Relaxed structures from a DFT study of these cases, among others:
- an antiparallel bilayer of MgBr2 on HfSe2 in AbC AcB stacking; sites lettered from the bottom, anions in capitals, strained to a common lattice
- an antiparallel bilayer of MgBr2 on HfSe2 in AbC BaC stacking; sites lettered from the bottom, anions in capitals, strained to a common lattice
- an antiparallel bilayer of MgBr2 on HfSe2 midway between AbC AcB and AbC BaC stacking; sites lettered from the bottom, anions in capitals, strained to a common lattice
- an antiparallel bilayer of MgBr2 on HfSe2 in AbC CbA stacking; sites lettered from the bottom, anions in capitals, strained to a common lattice
- an antiparallel bilayer of MgBr2 on HfSe2 sliding from AbC AcB to AbC BaC stacking; sites lettered from the bottom, anions in capitals, strained to a common lattice
- an antiparallel bilayer of MgBr2 on HfSe2 with its upper layer shifted 1/6 of the cell's long diagonal from AbC CbA stacking; sites lettered from the bottom, anions in capitals, strained to a common lattice
- an antiparallel bilayer of MgBr2 on HfSe2 with its upper layer shifted 5/12 of the cell's long diagonal from AbC CbA stacking; sites lettered from the bottom, anions in capitals, strained to a common lattice
- an antiparallel bilayer of MgBr2 on HfSe2 with its upper layer shifted 7/12 of the cell's long diagonal from AbC CbA stacking; sites lettered from the bottom, anions in capitals, strained to a common lattice

They can include metastable forms, forms that only their symmetry keeps from distorting, and reference structures, such as a clean host or a free molecule. Many lattices were held, and may come from another functional.

A free-standing sheet (2 Br, 1 Hf, 1 Mg and 2 Se atoms), relaxed in r2SCAN+rVV10:
6
Lattice="3.2682 -1.8869 0 3.2682 1.8869 0 0 0 24" pbc="T T F"
Se 0 0 7.021
Hf 2.179 0 8.569
Se 4.358 0 10.116
Br 4.358 0 13.947
Mg 2.179 0 15.464
Br 0 0 16.98

A free-standing sheet (2 Br, 1 Hf, 1 Mg and 2 Se atoms), relaxed in r2SCAN+rVV10 with the layers' lateral shift held:
6
Lattice="3.2682 -1.8869 0 3.2682 1.8869 0 0 0 24" pbc="T T F"
Se 0.001 0 7.137
Hf 2.181 0 8.685
Se 4.354 0 10.232
Br 5.455 0 13.83
Mg 3.266 0 15.348
Br 1.083 0 16.864

A free-standing sheet (2 Br, 1 Hf, 1 Mg and 2 Se atoms), relaxed in r2SCAN+rVV10:
6
Lattice="3.2682 -1.8869 0 3.2682 1.8869 0 0 0 24" pbc="T T F"
Se 0 0 7.309
Hf 2.179 0 8.858
Se 4.358 0 10.405
Br 0 0 13.659
Mg 4.358 0 15.175
Br 2.179 0 16.69

A free-standing sheet (2 Br, 1 Hf, 1 Mg and 2 Se atoms), relaxed in r2SCAN+rVV10 with the layers' lateral shift held:
6
Lattice="3.2682 -1.8869 0 3.2682 1.8869 0 0 0 24" pbc="T T F"
Se 6.535 0 7.28
Hf 2.178 0 8.828
Se 4.359 0 10.375
Br 0.542 0 13.688
Mg 4.903 0 15.205
Br 2.726 0 16.721

A free-standing sheet (2 Br, 1 Hf, 1 Mg and 2 Se atoms), relaxed in r2SCAN+rVV10 with the layers' lateral shift held:
6
Lattice="3.2682 -1.8869 0 3.2682 1.8869 0 0 0 24" pbc="T T F"
Se 0 0 7.253
Hf 2.179 0 8.801
Se 4.358 0 10.348
Br 1.09 0 13.715
Mg 5.447 0 15.231
Br 3.268 0 16.747

A free-standing sheet (2 Br, 1 Hf, 1 Mg and 2 Se atoms), relaxed in r2SCAN+rVV10 with the layers' lateral shift held:
6
Lattice="3.2682 -1.8869 0 3.2682 1.8869 0 0 0 24" pbc="T T F"
Se 0 0 7.265
Hf 2.179 0 8.812
Se 4.357 0 10.36
Br 1.637 0 13.703
Mg 5.991 0 15.22
Br 3.811 0 16.736

A free-standing sheet (2 Br, 1 Hf, 1 Mg and 2 Se atoms), relaxed in r2SCAN+rVV10:
6
Lattice="3.2682 -1.8869 0 3.2682 1.8869 0 0 0 24" pbc="T T F"
Se 0 0 7.283
Hf 2.179 0 8.831
Se 4.358 0 10.379
Br 2.179 0 13.684
Mg 0 0 15.201
Br 4.358 0 16.717

A free-standing sheet (2 Br, 1 Hf, 1 Mg and 2 Se atoms), relaxed in r2SCAN+rVV10 with the layers' lateral shift held:
6
Lattice="3.2682 -1.8869 0 3.2682 1.8869 0 0 0 24" pbc="T T F"
Se 6.536 0 7.132
Hf 2.177 0 8.68
Se 4.36 0 10.228
Br 3.26 0 13.835
Mg 1.092 0 15.352
Br 5.453 0 16.868

A free-standing sheet (2 Br and 1 Mg atoms), relaxed in rev-vdW-DF2:
3
Lattice="3.2964 -1.9166 0 3.2964 1.9166 0 0 0 17" pbc="T T F"
Br 6.592 0 6.984
Mg 2.198 0 8.5
Br 4.396 0 10.016

A free-standing sheet (2 Br and 1 Mg atoms), relaxed in rev-vdW-DF2:
3
Lattice="3.2638 -1.8843 0 3.2638 1.8843 0 0 0 17" pbc="T T F"
Br 0 0 6.966
Mg 2.176 0 8.5
Br 4.352 0 10.034

A free-standing sheet (2 Br, 1 Hf, 1 Mg and 2 Se atoms), relaxed in rev-vdW-DF2:
6
Lattice="3.2638 -1.8843 0 3.2638 1.8843 0 0 0 24" pbc="T T F"
Se 0 0 7.021
Hf 2.176 0 8.588
Se 4.352 0 10.155
Br 4.352 0 13.909
Mg 2.176 0 15.445
Br 0 0 16.979

A free-standing sheet (2 Br, 1 Hf, 1 Mg and 2 Se atoms), relaxed in rev-vdW-DF2 with the layers' lateral shift held:
6
Lattice="3.2638 -1.8843 0 3.2638 1.8843 0 0 0 24" pbc="T T F"
Se 0.001 0 7.135
Hf 2.179 0 8.703
Se 4.348 0 10.269
Br 5.449 0 13.795
Mg 3.261 0 15.331
Br 1.081 0 16.865

A free-standing sheet (2 Br, 1 Hf, 1 Mg and 2 Se atoms), relaxed in rev-vdW-DF2:
6
Lattice="3.2638 -1.8843 0 3.2638 1.8843 0 0 0 24" pbc="T T F"
Se 0 0 7.303
Hf 2.176 0 8.87
Se 4.352 0 10.437
Br 0 0 13.628
Mg 4.352 0 15.163
Br 2.176 0 16.697

A free-standing sheet (2 Br, 1 Hf, 1 Mg and 2 Se atoms), relaxed in rev-vdW-DF2 with the layers' lateral shift held:
6
Lattice="3.2638 -1.8843 0 3.2638 1.8843 0 0 0 24" pbc="T T F"
Se 6.527 0 7.269
Hf 2.175 0 8.837
Se 4.353 0 10.404
Br 0.541 0 13.661
Mg 4.897 0 15.196
Br 2.722 0 16.73

A free-standing sheet (2 Br, 1 Hf, 1 Mg and 2 Se atoms), relaxed in rev-vdW-DF2 with the layers' lateral shift held:
6
Lattice="3.2638 -1.8843 0 3.2638 1.8843 0 0 0 24" pbc="T T F"
Se 0 0 7.24
Hf 2.176 0 8.808
Se 4.352 0 10.375
Br 1.088 0 13.69
Mg 5.44 0 15.225
Br 3.264 0 16.76

A free-standing sheet (2 Br, 1 Hf, 1 Mg and 2 Se atoms), relaxed in rev-vdW-DF2 with the layers' lateral shift held:
6
Lattice="3.2638 -1.8843 0 3.2638 1.8843 0 0 0 24" pbc="T T F"
Se 0.001 0 7.252
Hf 2.176 0 8.819
Se 4.351 0 10.386
Br 1.635 0 13.678
Mg 5.983 0 15.214
Br 3.806 0 16.748

A free-standing sheet (2 Br, 1 Hf, 1 Mg and 2 Se atoms), relaxed in rev-vdW-DF2:
6
Lattice="3.2638 -1.8843 0 3.2638 1.8843 0 0 0 24" pbc="T T F"
Se 0 0 7.274
Hf 2.176 0 8.84
Se 4.352 0 10.408
Br 2.176 0 13.657
Mg 0 0 15.192
Br 4.352 0 16.727

A free-standing sheet (2 Br, 1 Hf, 1 Mg and 2 Se atoms), relaxed in rev-vdW-DF2 with the layers' lateral shift held:
6
Lattice="3.2638 -1.8843 0 3.2638 1.8843 0 0 0 24" pbc="T T F"
Se 6.527 0 7.13
Hf 2.173 0 8.697
Se 4.355 0 10.263
Br 3.255 0 13.8
Mg 1.091 0 15.336
Br 5.446 0 16.871

A free-standing sheet (2 Br and 1 Mg atoms), relaxed in optB86b-vdW:
3
Lattice="3.2903 -1.913 0 3.2903 1.913 0 0 0 17" pbc="T T F"
Br 6.58 0 6.981
Mg 2.194 0 8.5
Br 4.388 0 10.019

A free-standing sheet (1 Hf and 2 Se atoms), relaxed in optB86b-vdW:
3
Lattice="3.2586 -1.8813 0 3.2586 1.8813 0 0 0 18" pbc="T T F"
Se 0 0 7.431
Hf 2.172 0 9
Se 4.345 0 10.569

A free-standing sheet (2 Br and 1 Mg atoms), relaxed in optB86b-vdW:
3
Lattice="3.2586 -1.8813 0 3.2586 1.8813 0 0 0 17" pbc="T T F"
Br 0 0 6.964
Mg 2.172 0 8.5
Br 4.345 0 10.036

A free-standing sheet (2 Br, 1 Hf, 1 Mg and 2 Se atoms), relaxed in optB86b-vdW:
6
Lattice="3.2586 -1.8813 0 3.2586 1.8813 0 0 0 24" pbc="T T F"
Se 0 0 7.021
Hf 2.172 0 8.59
Se 4.345 0 10.159
Br 4.345 0 13.905
Mg 2.172 0 15.443
Br 0 0 16.98

A free-standing sheet (2 Br, 1 Hf, 1 Mg and 2 Se atoms), relaxed in optB86b-vdW with the layers' lateral shift held:
6
Lattice="3.2586 -1.8813 0 3.2586 1.8813 0 0 0 24" pbc="T T F"
Se 0.001 0 7.132
Hf 2.175 0 8.702
Se 4.341 0 10.271
Br 5.441 0 13.794
Mg 3.256 0 15.332
Br 1.079 0 16.868

A free-standing sheet (2 Br, 1 Hf, 1 Mg and 2 Se atoms), relaxed in optB86b-vdW:
6
Lattice="3.2586 -1.8813 0 3.2586 1.8813 0 0 0 24" pbc="T T F"
Se 0 0 7.296
Hf 2.172 0 8.866
Se 4.345 0 10.435
Br 0 0 13.63
Mg 4.345 0 15.167
Br 2.172 0 16.703

A free-standing sheet (2 Br, 1 Hf, 1 Mg and 2 Se atoms), relaxed in optB86b-vdW with the layers' lateral shift held:
6
Lattice="3.2586 -1.8813 0 3.2586 1.8813 0 0 0 24" pbc="T T F"
Se 6.516 0 7.264
Hf 2.172 0 8.834
Se 4.347 0 10.403
Br 0.54 0 13.662
Mg 4.889 0 15.199
Br 2.718 0 16.735

A free-standing sheet (2 Br, 1 Hf, 1 Mg and 2 Se atoms), relaxed in optB86b-vdW with the layers' lateral shift held:
6
Lattice="3.2586 -1.8813 0 3.2586 1.8813 0 0 0 24" pbc="T T F"
Se 0 0 7.235
Hf 2.172 0 8.805
Se 4.345 0 10.375
Br 1.086 0 13.69
Mg 5.431 0 15.228
Br 3.259 0 16.765

A free-standing sheet (2 Br, 1 Hf, 1 Mg and 2 Se atoms), relaxed in optB86b-vdW with the layers' lateral shift held:
6
Lattice="3.2586 -1.8813 0 3.2586 1.8813 0 0 0 24" pbc="T T F"
Se 0.001 0 7.247
Hf 2.173 0 8.817
Se 4.344 0 10.387
Br 1.632 0 13.679
Mg 5.973 0 15.216
Br 3.8 0 16.752

A free-standing sheet (2 Br, 1 Hf, 1 Mg and 2 Se atoms), relaxed in optB86b-vdW:
6
Lattice="3.2586 -1.8813 0 3.2586 1.8813 0 0 0 24" pbc="T T F"
Se 0 0 7.268
Hf 2.172 0 8.838
Se 4.345 0 10.408
Br 2.172 0 13.658
Mg 0 0 15.195
Br 4.345 0 16.732

A free-standing sheet (2 Br, 1 Hf, 1 Mg and 2 Se atoms), relaxed in optB86b-vdW with the layers' lateral shift held:
6
Lattice="3.2586 -1.8813 0 3.2586 1.8813 0 0 0 24" pbc="T T F"
Se 6.516 0 7.127
Hf 2.17 0 8.697
Se 4.348 0 10.266
Br 3.249 0 13.799
Mg 1.089 0 15.337
Br 5.438 0 16.873

A free-standing sheet (2 Br and 1 Mg atoms), relaxed in LDA:
3
Lattice="3.2296 -1.8778 0 3.2296 1.8778 0 0 0 17" pbc="T T F"
Br 6.458 0 6.999
Mg 2.153 0 8.5
Br 4.307 0 10.001

A free-standing sheet (1 Hf and 2 Se atoms), relaxed in LDA:
3
Lattice="3.2068 -1.8514 0 3.2068 1.8514 0 0 0 18" pbc="T T F"
Se 0 0 7.447
Hf 2.138 0 9
Se 4.276 0 10.553

A free-standing sheet (2 Br and 1 Mg atoms), relaxed in LDA:
3
Lattice="3.2068 -1.8514 0 3.2068 1.8514 0 0 0 17" pbc="T T F"
Br 0 0 6.984
Mg 2.138 0 8.5
Br 4.276 0 10.016

A free-standing sheet (2 Br, 1 Hf, 1 Mg and 2 Se atoms), relaxed in LDA:
6
Lattice="3.2068 -1.8514 0 3.2068 1.8514 0 0 0 24" pbc="T T F"
Se 0 0 7.091
Hf 2.138 0 8.645
Se 4.276 0 10.198
Br 4.276 0 13.875
Mg 2.138 0 15.393
Br 0 0 16.909

A free-standing sheet (2 Br, 1 Hf, 1 Mg and 2 Se atoms), relaxed in LDA with the layers' lateral shift held:
6
Lattice="3.2068 -1.8514 0 3.2068 1.8514 0 0 0 24" pbc="T T F"
Se 0 0 7.212
Hf 2.14 0 8.766
Se 4.274 0 10.32
Br 5.351 0 13.753
Mg 3.205 0 15.272
Br 1.065 0 16.788

A free-standing sheet (2 Br, 1 Hf, 1 Mg and 2 Se atoms), relaxed in LDA:
6
Lattice="3.2068 -1.8514 0 3.2068 1.8514 0 0 0 24" pbc="T T F"
Se 0 0 7.399
Hf 2.138 0 8.953
Se 4.276 0 10.508
Br 0 0 13.566
Mg 4.276 0 15.084
Br 2.138 0 16.6

A free-standing sheet (2 Br, 1 Hf, 1 Mg and 2 Se atoms), relaxed in LDA with the layers' lateral shift held:
6
Lattice="3.2068 -1.8514 0 3.2068 1.8514 0 0 0 24" pbc="T T F"
Se 6.413 0 7.363
Hf 2.137 0 8.917
Se 4.277 0 10.472
Br 0.532 0 13.602
Mg 4.811 0 15.121
Br 2.674 0 16.637

A free-standing sheet (2 Br, 1 Hf, 1 Mg and 2 Se atoms), relaxed in LDA with the layers' lateral shift held:
6
Lattice="3.2068 -1.8514 0 3.2068 1.8514 0 0 0 24" pbc="T T F"
Se 0 0 7.326
Hf 2.138 0 8.88
Se 4.276 0 10.435
Br 1.069 0 13.639
Mg 5.345 0 15.158
Br 3.207 0 16.674

A free-standing sheet (2 Br, 1 Hf, 1 Mg and 2 Se atoms), relaxed in LDA with the layers' lateral shift held:
6
Lattice="3.2068 -1.8514 0 3.2068 1.8514 0 0 0 24" pbc="T T F"
Se 0 0 7.337
Hf 2.138 0 8.89
Se 4.275 0 10.445
Br 1.606 0 13.629
Mg 5.879 0 15.147
Br 3.74 0 16.664

A free-standing sheet (2 Br, 1 Hf, 1 Mg and 2 Se atoms), relaxed in LDA:
6
Lattice="3.2068 -1.8514 0 3.2068 1.8514 0 0 0 24" pbc="T T F"
Se 0 0 7.359
Hf 2.138 0 8.911
Se 4.276 0 10.467
Br 2.138 0 13.607
Mg 0 0 15.125
Br 4.276 0 16.642

A free-standing sheet (2 Br, 1 Hf, 1 Mg and 2 Se atoms), relaxed in LDA with the layers' lateral shift held:
6
Lattice="3.2068 -1.8514 0 3.2068 1.8514 0 0 0 24" pbc="T T F"
Se 0 0 7.205
Hf 2.136 0 8.759
Se 4.278 0 10.313
Br 3.201 0 13.76
Mg 1.071 0 15.279
Br 5.349 0 16.795

A free-standing sheet (2 Br, 1 Hf, 1 Mg and 2 Se atoms), relaxed in r2SCAN+rVV10 with the layers' lateral shift held:
6
Lattice="3.2682 -1.8869 0 3.2682 1.8869 0 0 0 24" pbc="T T F"
Se 3.268 1.885 7.197
Hf 2.179 -0.002 8.746
Se 4.358 0.003 10.293
Br 1.09 0.465 13.77
Mg 5.447 0.474 15.287
Br 3.268 0.477 16.803
